Calculations on P in place of one Ta atom 4.0 Å below the Al-terminated Al3Ta(110) surface (P relaxes off the site) with r2SCAN+rVV10 on rescaled rev-vdW-DF2 geometries (remark: the same calculation in rev-vdW-DF2 missed its lab check on pure metals) yield a ΔE<sub>sub</sub> (P from PH<sub>3</sub>(g) − 3/2 H<sub>2</sub>(g), Ta to Ta(s)) of 2.31 eV.
Calculations on the Ta_Si defect in the topmost plane of the Si-terminated (10-12) surface of TaSi<sub>2</sub> with rev-vdW-DF2 (remark: this method missed its lab check on pure metals) yield a Ta_Si defect formation energy with chemical potentials from solid Ta and solid Si of 2.19 eV and an energy of the impurity at this site relative to the same kind of site 4.2 Å deep (negative means more stable here) of 0.38 eV.